First-principles data

According to MACE-MPA-0 (machine-learned potential), B4P3N (space group Imm2) (remark: doubtful: it includes the strain energy of another functional's geometry) has a ΔE_mix vs. Fmm2 BN and Fmm2 BP of 230.1 meV per atom.
According to r2SCAN-L, B4PN3 (space group Imm2, orthorhombic) (remark: doubtful: it includes the strain energy of another functional's geometry) has a ΔE_mix vs. Fmm2 BN and Fmm2 BP of 292.0 meV per atom.